{"compound": "NiSi", "space_group": "Pnma", "system": "Hf(Si)", "method": "r2SCAN", "relaxation volume in a 192-site supercell [Å^3]": 8.9, "shortest defect–Ni distance [Å]": 2.43, "off-centre displacement of the Hf defect atom from its site [Å]": 0.32, "Bader charge on the Hf point-defect atom [e]": 1.67}
{"compound": "wurtzite GaN", "space_group": "P6₃mc", "system": "O(N)-Fᵢ complex, lowest-energy configuration for each charge state", "method": "r2SCAN", "remark": "not checked against measurements", "relaxation volume of the defect with charge 0 [Å^3]": 8.6, "slope of the defect formation energy versus biaxial strain in the (001) plane (tensile positive) for charge state 0 [meV/%]": -94, "dE_f/dε (uniaxial stress ∥ [100], tensile ε > 0, q = 0) [meV/%]": -32}
{"compound": "α-quartz SiO₂", "space_group": "P3₂21", "system": "Cuᵢ, at the lowest point of the migration energy curve", "method": "r2SCAN", "remark": "not checked against measurements", "trace of the relaxation volume tensor for q = +1, EF at the VBM [Å^3]": 7.9, "defect relaxation volume in charge state +1 at EF = E_CBM [Å^3]": 22.8}
{"compound": "wurtzite ZnO", "space_group": "P6₃mc", "system": "Al(Zn)-V(Zn) complex, at the lowest point of the migration energy curve", "method": "r2SCAN", "remark": "a rival form or path lies close; not checked against measurements", "trace of the relaxation volume tensor for q = -1, EF at the VBM [Å^3]": -4.0, "defect relaxation volume in charge state -1 at EF = E_CBM [Å^3]": -5.6}
{"compound": "4H-SiC", "system": "O(C)-V(C) complex, lowest-energy configuration for each charge state", "method": "HSE06", "remark": "not checked against measurements", "trace of the relaxation volume tensor for q = +1, EF at the VBM [Å^3]": -2.4, "defect relaxation volume in charge state +1 at EF = E_CBM [Å^3]": -2.1, "change in formation energy per unit tensile biaxial strain in the (001) plane for charge state +1 with the Fermi level at the valence band maximum [meV/%]": 270, "strain derivative of the defect formation energy for uniaxial stress along [100] (tensile strain positive), charge state +1, EF at the VBM, minimum over defect orientations [meV/%]": -16, "maximum strain derivative of the defect formation energy over orientations, uniaxial tension along [100], charge state +1, Fermi level at the VBM [meV/%]": 168}
{"compound": "Ni₅Al₃", "space_group": "Cmmm", "system": "chlorine displaced off-center from the nickel lattice site, the 4h Ni site, with the a axis shorter than b", "method": "r2SCAN", "relaxation volume in a 192-site supercell [Å^3]": 11.5, "shortest defect–Ni distance [Å]": 2.12, "off-centre displacement of the Cl defect atom from its site [Å]": 0.81}
{"compound": "monoclinic Ga₂O₃", "system": "Li(Ga)-V(O) complex, lowest-energy configuration for each charge state", "method": "DD-r2SCAN", "remark": "not checked against measurements", "trace of the relaxation volume tensor for q = +1, EF at the VBM [Å^3]": 3.0, "defect relaxation volume in charge state +1 at EF = E_CBM [Å^3]": 10.2}
{"compound": "monoclinic ZrO₂", "system": "Cl(O)-V(O) complex, at the lowest point of the migration energy curve", "method": "HSE06", "remark": "a rival form or path lies close; not checked against measurements", "trace of the relaxation volume tensor for q = +1, EF at the VBM [Å^3]": 3.1, "defect relaxation volume in charge state +1 at EF = E_CBM [Å^3]": 2.5}
{"compound": "InGaZnO₄", "space_group": "P2/m", "system": "V(Ga), cation-ordered structure, lowest-energy configuration for each charge state", "method": "HSE06", "remark": "an unsure charge correction; not checked against measurements", "trace of the relaxation volume tensor for q = -3, EF at the VBM [Å^3]": 5.7, "defect relaxation volume in charge state -3 at EF = E_CBM [Å^3]": -5.4}
{"compound": "wurtzite AlN", "space_group": "P6₃mc", "system": "Zr(Al)-V(Al) complex, lowest-energy configuration for each charge state", "method": "DD-r2SCAN", "remark": "not checked against measurements", "trace of the relaxation volume tensor for q = -1, EF at the VBM [Å^3]": 10.3, "defect relaxation volume in charge state -1 at EF = E_CBM [Å^3]": 3.3, "change in formation energy per unit tensile biaxial strain in the (001) plane for charge state -1 with the Fermi level at the valence band maximum [meV/%]": -511, "strain derivative of the defect formation energy for uniaxial stress along [100] (tensile strain positive), charge state -1, EF at the VBM, minimum over defect orientations [meV/%]": -189, "maximum strain derivative of the defect formation energy over orientations, uniaxial tension along [100], charge state -1, Fermi level at the VBM [meV/%]": -172}
{"compound": "WC-type TaN", "system": "Si(Ta)", "method": "PBEsol", "remark": "a doubtful electronic state; not checked against measurements", "trace of the relaxation volume tensor [Å^3]": -1.5, "slope of the defect formation energy versus biaxial strain in the (001) plane (tensile positive) [meV/%]": 141, "strain derivative of the defect formation energy under uniaxial tension along [100] [meV/%]": 50}
{"compound": "Ti₂N", "space_group": "P4₂/mnm", "system": "H interstitial migration, at the highest-energy transition state for diffusion along [001], H coordinated by 6 Ti", "method": "r2SCAN", "remark": "rough, from a coarse k-mesh", "trace of the relaxation volume tensor [Å^3]": 0.4}